r2SCAN gives V₂Ga₃ [P4/m] a states at the Fermi level per eV per atom of its element (V 3d) of 0.91, a states at the Fermi level per eV per atom of its element (Ga 4s) of 0.013 and a states at the Fermi level per eV per atom of its element (Ga 4p) of 0.11.